[HSE06 on r²SCAN geometries] In-Ga-Zn oxide (amorphous, 1:1:4 metal atomic ratio), O atom (bonded to 2 Ga and 1 Zn; 2.79 Å from the defect) at an O vacancy holding one H (charge +1; as H on metal; the missing O was bonded to 1 Ga and 2 Zn; nearest metals Ga at 1.7 Å, Zn at 1.9 Å, Zn at 2.9 Å, Ga at 3.4 Å and Zn at 3.4 Å) (remark: such values missed their lab check; a learned potential made the glass): ¹⁷O NMR quadrupolar coupling parameter C_Q = 5.22 MHz
[HSE06 on r²SCAN geometries] low-density amorphous structure of InGaZnO4 at 4.75 grams per cubic centimetre, O atom (bonded to 3 In and 1 Zn at 2.07 to 2.45 Å), quenched sample no. 8, free of defects (remark: such values missed their lab check; a learned potential made the glass): ¹⁷O NMR quadrupolar coupling parameter C_Q = 2.73 MHz
[LAK on r²SCAN geometries] amorphous In-Ga oxide (In:Ga = 1:1), O atom (bonded to 1 In and 2 Ga at 1.88 to 2.18 Å), defect-free, quenched sample 2 (remark: such values missed their lab check; a learned potential made the glass): ¹⁷O NMR quadrupolar coupling parameter C_Q = 4.28 MHz
[r²SCAN] In-Ga-O in the amorphous phase (In:Ga at. ratio 2:1), O atom (bonded to 3 In and 1 Ga; 2.66 Å from the defect) at an O vacancy (charge +2; the missing O was bonded to 1 In and 2 Ga; nearest metals Ga at 2.1 Å, In at 2.4 Å, Ga at 2.6 Å, In at 3.3 Å and In at 3.3 Å) (remark: such values missed their lab check; a learned potential made the glass): ¹⁷O NMR quadrupolar coupling parameter C_Q = -2.78 MHz, electric-field-gradient (EFG) asymmetry η = 0.81